Computed values

We ran r2SCAN+rVV10 on monoclinic Rb₂KPaSe₄ [P2/m] and found that its Rb 4p electron count per atom (filled states) is 6.0, its occupied Rb 4p band center relative to the valence band maximum is -10.70 eV, its K 3p electron count per atom (filled states) is 6.0, its occupied K 3p band center relative to the valence band maximum is -12.76 eV, its Pa 6d electron count per atom (filled states) is 2.7 and its Pa 5f electron count per atom (filled states) is 1.7. We ran DFT-r2SCAN on K2Mo2O7 [P-1] and found that its shear elastic modulus is 15.7 GPa, its elastic modulus is 40.5 GPa, its transverse contraction ratio is 0.29, its ρ_calc is 3.61 g/cm3, its hydrostatic bulk modulus is 30.7 GPa and its A^U is 1.9. We ran DFT-r2SCAN on orthorhombic Mg₃Ga₂ [Immm] and found that its interband part of Im ε(ω) at a photon energy of 0.5 eV is 48, its interband part of Im ε(ω) at a photon energy of 0.75 eV is 20, its interband part of Im ε(ω) at a photon energy of 1 eV is 19, its interband part of Im ε(ω) at a photon energy of 1.25 eV is 13, its interband part of Im ε(ω) at a photon energy of 1.5 eV is 21 and its interband part of Im ε(ω) at a photon energy of 2 eV is 42. When tetragonal Bi₂CoO₆ [P4₂/mnm] is calculated with r2SCAN+U, the ⟨V_Bader⟩(Bi) is 13.0 Å^3, the ⟨V_Bader⟩(Co) is 8.9 Å^3 and the ⟨V_Bader⟩(O) is 13.3 Å^3. We ran DFT-r2SCAN on ZrNiAl-type YPdAl and found that its Y 4d electron count per atom (filled states) is 2.0, its barycentre of the filled part of the Y 4d band referenced to the Fermi energy is -2.29 eV, its Pd 4d electron count per atom (filled states) is 9.3, its barycentre of the filled part of the Pd 4d band referenced to the Fermi energy is -3.67 eV, its Al 3p electron count per atom (filled states) is 2.3 and its barycentre of the filled part of the Al 3p band referenced to the Fermi energy is -2.56 eV. When LiCaGe [Pnma] is calculated with DFT-r2SCAN, the incompressibility is 40 GPa. When trigonal Pd₃AuSn₂ [P3̄m1] is calculated with DFT-r2SCAN, the absorption cross section per particle volume (C_abs/V) for a small sphere immersed in water, 400 to 700 nm is 25 μm²/μm³ and the absorption cross section per particle volume (C_abs/V) for a small sphere immersed in water, 700 to 1350 nm is 4.9 μm²/μm³. We ran DFT-HSE06 on monoclinic Mg₂FeTaO₆ [P2₁/m] and found that its theoretical direct band gap is 3.75 eV and its theoretical fundamental gap including spin–orbit effects is 3.67 eV. When half-Heusler MnIrSb [F-43m] is calculated with DFT-r2SCAN, the average net Bader charge per Mn atom is 0.91 e, the average net Bader charge per Ir atom is -1.33 e and the average net Bader charge per Sb atom is 0.42 e. When orthorhombic BaCo₂Ga₃ [Cmcm] is calculated with DFT-r2SCAN, the average net Bader charge per Ba atom is 1.11 e, the average net Bader charge per Co atom is -0.27 e and the average net Bader charge per Ga atom is -0.19 e. When FeNi3Al [C2/m] is calculated with DFT-r2SCAN, the local magnetic moment on Fe is 2.84 μB and the local magnetic moment on Al is -0.05 μB. We ran DFT-r2SCAN on hexagonal K₃YbSi₂O₇ [P6₃/mcm] and found that its average net Bader charge per K atom is 0.85 e, its average net Bader charge per Yb atom is 2.23 e, its average net Bader charge per Si atom is 3.31 e and its average net Bader charge per O atom is -1.63 e.